full matrix elements in PBEsol, on HSE06's bands predicts that zinc-blende GeSi [F-43m] has a μ$_n$ computed using full matrix elements of 870 cm2/V·s and a mobility of holes computed using the full matrix elements of 1400 cm2/V·s.